bare Ru(0001) surface, reaction RuO4 → RuO3* + O* at a full inhibitor layer of trimethylamine (bound by NMe3 → C3H8N* + ½ H2; 3.2 per nm²), less one molecule per cell,, 1.57 nm² slab cell, gas phase at 10 Pa by transition-state theory on r²SCAN+rVV10 (remark: not checked against measurements; an unconfirmed saddle; with estimated vibrations) → log10(net TOF / s⁻¹) at 150 °C, without competing reactions 4.3, log10(net TOF / s⁻¹) at 250 °C, without competing reactions 4.3, log10(net TOF / s⁻¹) at 350 °C, without competing reactions 4.2
amorphous SiO2 film surface with an areal OH density of 4.1/nm², reaction Mo(CO)6 → Mo(CO)5* + CO at a full inhibitor layer of trimethoxy(phenyl)silane (bound by SiPh(OMe)3 + H* → SiC8H11O2* + CH4O; 2.1 per nm²), 1.45 nm² slab cell, gas phase at 10 Pa by transition-state theory on rev-vdW-DF2//r²SCAN+rVV10 (remark: not checked against measurements; from a constrained structure, not a true saddle; one patch of a glass that a learned potential made; the slab has a lower form; with estimated vibrations) → log10(net TOF / s⁻¹) at 150 °C, without competing reactions -19.8, log10(net TOF / s⁻¹) at 250 °C, without competing reactions -16.1, log10(net TOF / s⁻¹) at 350 °C, without competing reactions -13.6